{"compound": "tetragonal VHfCN", "space_group": "I41md, No. 109", "method": "mBEEF", "energy of formation [eV/atom]": -1.0}
{"compound": "monoclinic Ba3Hf3Sb5P", "space_group": "Cm, No. 8", "method": "DFT-PBEsol", "energy of formation [eV/atom]": -0.8}
{"compound": "tetragonal AuIn2Sn", "space_group": "I-4m2, No. 119", "method": "DFT-HSE06", "remark": "doubtful: it includes the strain energy of another functional's geometry", "energy of formation [eV/atom]": 0.0}
{"compound": "triclinic CuInPbTe3Se", "space_group": "P1, No. 1", "method": "DFT-r2SCAN", "energy of formation [eV/atom]": -0.3}
{"compound": "trigonal PdNi2InSb", "space_group": "P3m1, No. 156", "method": "DFT-r2SCAN", "energy of formation [eV/atom]": -0.2}
{"compound": "trigonal Hg5ZnSe2Te4", "space_group": "P3m1, No. 156", "method": "DFT-PBEsol", "energy of formation [eV/atom]": -0.2}
{"compound": "MnFe3Al6", "space_group": "Amm2", "method": "DFT-PBEsol", "energy of formation [eV/atom]": -0.3}
{"compound": "cubic lithium barium fluoride", "space_group": "Pm-3m, No. 221", "method": "DFT (LDA)", "remark": "doubtful: it includes the strain energy of another functional's geometry", "energy of formation [eV/atom]": -3.7}